First-principles data

Compound & Space group & Case & Method & Remark & Result \\
\hline
non-crystalline In–Ga–Zn oxide with [In]:[Ga]:[Zn] = 1:1:2 & - & O atom (bonded to 2 Ga and 1 Zn; 3.15 Å from the defect) at an O vacancy (charge 0; the missing O was bonded to 1 In and 2 Zn; nearest metals Zn at 1.9 Å, Zn at 2.0 Å, Ga at 2.7 Å, In at 2.7 Å and Zn at 3.5 Å) & LAK on r²SCAN geometries & such values missed their lab check; a learned potential made the glass & ¹⁷O QCC (C_Q) 4.76 MHz \\
fluorite calcium difluoride & - & O-O pair (O$_{F}$–O$_{F}$), in its lowest form at each charge & HSE06 & the supercell may bias an open shell's anisotropy; not checked against measurements & ε(+1/0) − E$_{VBM}$ at ΔV/V = -1.5% (hydrostatic) 4.316 eV; ε(+1/0) − E$_{VBM}$ at ΔV/V = +1.5% (hydrostatic) 4.381 eV; E$_v$-referenced +1/0 charge-state transition energy at -2% biaxial strain in the (001) plane, most favourable orientation 4.165 eV; E$_v$-referenced +1/0 charge-state transition energy at +2% biaxial strain in the (001) plane, most favourable orientation 4.209 eV; (+1/0) charge transition level above the VBM at -1% strain under uniaxial stress along [110], most favorable defect orientation 4.333 eV; (+1/0) charge transition level above the VBM at +1% strain under uniaxial stress along [110], most favorable defect orientation 4.322 eV \\
lone Ag adatom on stepped Ru(0001) at the B step (triangular microfacet) & - & - & transition-state theory on PBEsol & the same calculation in r2SCAN+rVV10 missed its lab check on barriers & jump rate per path over the step edge to the lower terrace at 25 °C 420 s⁻¹; jump rate per path over the step edge to the lower terrace at 100 °C 33000 s⁻¹; jump rate per path over the step edge to the lower terrace at 250 °C 4.8e+06 s⁻¹; jump rate per path over the step edge to the lower terrace at 400 °C 7.6e+07 s⁻¹ \\
short-circuited Au(001)/KNbO$_3$(001)/Au(001) capacitor with a tetragonal P4mm film & - & 16 cation planes thick, ending in NbO2 below and KO above, fcc Au strained to fit the film, abrupt single-domain model, polarized toward the top interface, reached by spontaneous reversal from the opposite polarity, at the interface that the polarization points toward & r²SCAN+rVV10 & not checked against measurements & areal density of contacts between potassium in the film and gold in the electrode 31.7 per nm²; min. contact length (film K to electrode Au) 3.08 Å; average K(film)–Au(electrode) bond length 3.81 Å \\
the aqueous cleavage of the Si-N bond of Si(NHSiH3)F2-NHSiH3 (a cluster model of silicon nitride) by H2F3⁻ & - & 3 further explicit waters, etchant at 1 mol/L, associative path & ωB97M-V/SMD//B3LYP-D4 & this method missed its lab check; the change with temperature is unreliable; rough, as its top isn't a saddle; ωB97M-V's Si-N barriers are far below those from measured etch rates & Gibbs free energy barrier at 80 °C (largest rise from the reactants or any preceding minimum) 53.5 kJ mol⁻¹; log10 of the per-bond transition state theory rate in s⁻¹ at 80 °C in 1 M etchant 5.0 \\
N interstitial near the amorphous SiO$_2$/amorphous InGaZnO$_4$ interface & - & 1.8 Å into the amorphous InGaZnO4 from interface 2, bonded to 1 Ga + 2 O at charge +3, bonded to 1 In + 1 O + 1 Si + 1 Zn at charge -1 & HSE06 & one site in one model & total spin magnetic moment (q = +3) 0.00 μ_B; nearest-neighbor distance of the N atom, to O, charge state +3 1.207 Å; IAO atomic charge of N for the defect in charge state +3 0.38 e \\
gaseous InBr3(C2H4) & - & name: tribromo(ethylene)indium & binary-encounter-Bethe (BEB) theory on Hartree-Fock orbitals with an ωB97M-V threshold & not checked against measurements & Maxwellian EII rate coefficient at kT_e = 2 eV 5.6e-16 m³/s; Maxwellian EII rate coefficient at kT_e = 3 eV 4.8e-15 m³/s \\
As-doped GaN (P63mc, 6.25% of N sites substituted, 2.7×10²¹ cm⁻³) & - & periodic array of neutral dopants, at the undoped r2SCAN lattice, no spin-orbit coupling & LAK on r²SCAN geometries & not checked against measurements; the valence band edge is ill-defined & calculated average energy of the next-to-lowest dopant band within the band gap, referenced to the valence-band maximum 0.66 eV; calculated bottom of the second impurity band from the bottom of the gap, referenced to the valence band maximum -0.02 eV; calculated E$_{top}$(second-lowest impurity band, in gap) − E$_{VBM}$ 1.18 eV; filling of the second-lowest impurity band in the gap 100 %; As site projection of the second-lowest in-gap defect band 30 %; share of the second-lowest impurity band in the gap residing on As's neighboring atoms 26 % \\
α-cristobalite SiO2(101) with 4.9 single silanols per nm² & - & band of the O-H stretch of weakly hydrogen-bonded OH bonded to Si (the higher in wavenumber of 2 such; 2 modes per cell) at the reacting site before the step Ge-O-H* + HfCl4 → Ge-O-HfCl3* + HCl (earlier: GeCl4 binds at O-H and loses Cl as HCl, then H2O replaces the grafted group's Cl with OH, releasing HCl (three times)), 1.6 nm² cell & r²SCAN+rVV10 & - & bond length averaged over the stretching bonds 0.965 Å; Cartesian spring constant between the bonded atoms along the internuclear axis 48.8 eV/Å²; HB length (H...O) 2.58 Å \\
Si-O bond breaking by acid hydrolysis (H$_3$O⁺, aqueous) in the Si(CH$_3$)(OH)$_2$-OSiH$_3$ cluster model of a low-dielectric-constant organosilicate & - & 2 further explicit waters, etchant at 1 mol/L, associative path & PBE0-D3(BJ)/SMD//B3LYP-D4 & this method missed its lab check; probably too high, as the hydronium must stay beside the bond & reactant-complex free energy at 25 °C, referenced to the free reactants 14.3 kJ mol⁻¹; relative Gibbs energy of TS1 (Si-O bond forming and H transfer, 25 °C, separated reactants taken as zero) 84.5 kJ mol⁻¹; relative Gibbs energy of the intermediate adduct (25 °C, separated reactants taken as zero) 77.2 kJ mol⁻¹; Gibbs free energy of TS2 (Si–O bond cleavage with H transfer) relative to the separated reactants at 25 °C 88.5 kJ mol⁻¹; Gibbs free energy of the product complex relative to the separated reactants at 25 °C 41.1 kJ mol⁻¹ \\
amorphous Cu$_{50}$Ta$_{50}$ with one added P atom & - & relaxed from the largest voids, mean over sites & r2SCAN & not checked against measurements; a learned potential made the glass; some hops end in hardly any well; other atoms move most in some hops & saddle-point energy of the lowest-barrier hop relative to bulk P -0.48 eV \\
TiSi$_2$ (titanium disilicide) & Fddd & random substitution of titanium by molybdenum, 11.9 per 100 lattice sites, or 36% of the Ti sites & PBEsol & - & minimum interatomic distance r$_{min}$ for Mo-Mo pairs 3.15 Å; minimum Mo–Ti nearest-neighbor distance 3.12 Å; minimum Mo–Si nearest-neighbor distance 2.52 Å; minimum interatomic distance r$_{min}$ for Ti-Ti pairs 3.11 Å; minimum Ti–Si nearest-neighbor distance 2.51 Å; minimum interatomic distance r$_{min}$ for Si-Si pairs 2.47 Å \\